Simulation summary

With r2SCAN+U, we obtain for FeSn2F6 (C2) a largest atom-resolved magnetic moment of 3.50 μB, a magnetisation μ0M of 0.00 T and an energetic preference for ferromagnetism over the lowest-lying alternative ordering of -1 meV per magnetic atom. With PBEsol, harmonic, we obtain for Ba2SrAg3P3 (P-62m) (element: Sr) a lowest zone-centre optic phonon wavenumber calculated with PBEsol (negative when imaginary) of 77 cm^-1, a highest zone-centre vibrational frequency in PBEsol neglecting LO–TO splitting of 312 cm^-1, a lowest phonon frequency at cell-doubling q-points (PBEsol, negative if imaginary) of 47 cm^-1, a largest imaginary phonon frequency from PBEsol (shown as negative, 0 if none) of 0 cm^-1, a PBEsol highest phonon frequency ω_max of 312 cm^-1 and a ⟨ωph⟩ from PBEsol of 135 cm^-1. With PBE, we obtain for La2CdMnO6 (P2_1/c) a ΔEf of -2.5 eV atom⁻¹. With HSE06, we obtain for NaGaH4 (P3121) a theoretical band-gap energy of 5.7 eV.